Computed values

monoclinic HfO2 (P21/c), Al on Hf's site next to interstitial H, charge -2 by r²SCAN (remark: such values missed their lab check) -> initial-state O 1s core-level binding energy shift relative to the pristine crystal for an atom 0.4 Å from the defect center -0.75 eV, initial-state O 1s core-level binding energy shift relative to the pristine crystal for an atom 2.2 Å from the defect center -0.77 eV, initial-state O 1s core-level binding energy shift relative to the pristine crystal for an atom 2.5 Å from the defect center -0.74 eV, initial-state ΔBE(O 1s) w.r.t. perfect crystal (one atom at r = 2.8 Å from defect center, 3rd highest value of 3 site types at this r) -1.14 eV, initial-state O 1s core-level binding energy shift relative to the pristine crystal for an atom 2.8 Å from the defect center (2nd highest value among 3 inequivalent site types at that distance) -0.60 eV, initial-state O 1s core-level binding-energy shift relative to the perfect crystal (single atom 2.8 Å from the defect center, highest value among 3 inequivalent sites at that distance) -0.36 eV
bixbyite In2O3 (Ia-3), Ga on In's site next to interstitial H, charge +1, on the In site with 6 O at 2.13 to 2.23 Å by r²SCAN (remark: such values missed their lab check) -> initial-state O 1s core-level binding energy shift relative to the pristine crystal for an atom 1.0 Å from the defect center 1.42 eV, initial-state O 1s core-level binding energy shift relative to the pristine crystal for an atom 2.2 Å from the defect center 0.63 eV, initial-state O 1s core-level binding energy shift relative to the pristine crystal for an atom 2.3 Å from the defect center 0.49 eV, initial-state O 1s core-level binding energy shift relative to the pristine crystal for an atom 2.4 Å from the defect center 0.57 eV, initial-state O 1s core-level binding energy shift relative to the pristine crystal for an atom 3.2 Å from the defect center 0.43 eV, initial-state chemical shift of the O 1s binding energy with respect to the defect-free host, averaged over 2 atoms located 3.3 Å from the center of the defect 0.34 eV
monoclinic hafnium zirconium oxide (HfZrO₄) (#7), Hᵢ-Oᵢ complex, -3 charge state, polar o-phase, Hf and Zr ordered on alternate (001) planes by r²SCAN (remark: such values missed their lab check) -> initial-state O 1s core-level binding energy shift relative to the pristine crystal for an atom 1.2 Å from the defect center -1.05 eV, initial-state O 1s core-level binding energy shift relative to the pristine crystal for an atom 2.0 Å from the defect center -0.66 eV, initial-state O 1s core-level binding energy shift relative to the pristine crystal for an atom 2.1 Å from the defect center -0.45 eV, initial-state O 1s core-level binding energy shift relative to the pristine crystal for an atom 2.5 Å from the defect center -0.53 eV, initial-state O 1s core-level binding energy shift relative to the pristine crystal for an atom 2.7 Å from the defect center -0.49 eV, initial-state O 1s core-level binding energy shift relative to the pristine crystal for an atom 2.8 Å from the defect center -0.60 eV
hafnon (HfSiO₄), V_Si-Hᵢ complex, in the q = -3 charge state by r²SCAN (remark: such values missed their lab check) -> initial-state chemical shift of the O 1s binding energy with respect to the defect-free host, averaged over 2 atoms located 3.3 Å from the center of the defect -0.90 eV, initial-state Si 2p core-level binding energy shift relative to the pristine crystal for an atom 3.4 Å from the defect center -0.77 eV, initial-state O 1s core-level binding energy shift relative to the pristine crystal for an atom 3.4 Å from the defect center -0.87 eV, initial-state O 1s core-level binding energy shift relative to the pristine crystal for an atom 3.7 Å from the defect center -0.90 eV
monoclinic ZrO2 (P21/c), Si on Zr's site next to interstitial O, charge -2, on the O site with 3 Zr at 2.05 to 2.16 Å by r²SCAN (remark: such values missed their lab check) -> initial-state O 1s core-level binding energy shift relative to the pristine crystal for an atom 3.2 Å from the defect center -0.56 eV, initial-state O 1s core-level binding energy shift relative to the pristine crystal for an atom 3.3 Å from the defect center -0.95 eV, initial-state O 1s core-level binding energy shift relative to the pristine crystal for an atom 3.8 Å from the defect center -0.67 eV, initial-state O 1s core-level binding-energy shift relative to the perfect crystal (single atom 4.1 Å from the defect center, lower value of the 2 inequivalent sites at that distance) -0.50 eV, initial-state chemical shift of the oxygen 1s binding energy, referenced to the perfect lattice, for the atom with the higher value of 2 distinct kinds lying 4.1 Å from the centre of the defect 0.11 eV, initial-state O 1s core-level binding energy shift relative to the pristine crystal for an atom 4.4 Å from the defect center 0.15 eV
α-Al₂O₃, P_Al defect, in the q = -4 charge state by r²SCAN (remark: such values missed their lab check) -> initial-state O 1s core-level binding energy shift relative to the pristine crystal for an atom 1.8 Å from the defect center -2.09 eV, initial-state O 1s core-level binding energy shift relative to the pristine crystal for an atom 2.1 Å from the defect center -2.09 eV, initial-state O 1s core-level binding energy shift relative to the pristine crystal for an atom 2.6 Å from the defect center -2.91 eV, initial-state O 1s core-level binding energy shift relative to the pristine crystal for an atom 2.7 Å from the defect center -2.77 eV, initial-state O 1s core-level binding-energy shift relative to the perfect crystal (single atom 2.8 Å from the defect center, lower value of the 2 inequivalent sites at that distance) -1.89 eV, initial-state chemical shift of the oxygen 1s binding energy, referenced to the perfect lattice, for the atom with the higher value of 2 distinct kinds lying 2.8 Å from the centre of the defect -1.77 eV
alpha-quartz SiO₂, Zr_Si-Naᵢ complex, in the q = +1 charge state by r²SCAN (remark: such values missed their lab check) -> initial-state O 1s core-level binding energy shift relative to the pristine crystal for an atom 3.4 Å from the defect center 1.17 eV, initial-state O 1s core-level binding energy shift relative to the pristine crystal for an atom 3.5 Å from the defect center 1.20 eV, initial-state O 1s core-level binding energy shift relative to the pristine crystal for an atom 3.6 Å from the defect center 1.22 eV, initial-state Si 2p core-level binding-energy shift relative to the perfect crystal (single atom 3.7 Å from the defect center, lower value of the 2 inequivalent sites at that distance) 0.49 eV, initial-state chemical shift of the silicon 2p binding energy, referenced to the perfect lattice, for the atom with the higher value of 2 distinct kinds lying 3.7 Å from the centre of the defect 0.90 eV, initial-state Si 2p core-level binding energy shift relative to the pristine crystal for an atom 4.0 Å from the defect center 0.47 eV
rutile GeO₂ (#136), F_O-V_Ge complex, in the q = -3 charge state by r²SCAN (remark: such values missed their lab check) -> mean O 1s BE shift vs. defect-free bulk in the initial-state approximation (2 atoms 2.9 Å from the defect centre, higher-valued of 2 groups at this distance) -0.71 eV, initial-state O 1s core-level binding energy shift relative to the pristine crystal for an atom 3.0 Å from the defect center -2.84 eV, initial-state Ge 2p core-level binding energy shift relative to the pristine crystal for an atom 3.2 Å from the defect center -1.13 eV, initial-state O 1s core-level binding-energy shift relative to the perfect crystal (single atom 3.5 Å from the defect center, lower value of the 2 inequivalent sites at that distance) -0.73 eV, mean O 1s BE shift vs. defect-free bulk in the initial-state approximation (2 atoms 3.5 Å from the defect centre, higher-valued of 2 groups at this distance) -0.58 eV, initial-state Ge 2p core-level binding energy shift relative to the pristine crystal for an atom 3.5 Å from the defect center -1.63 eV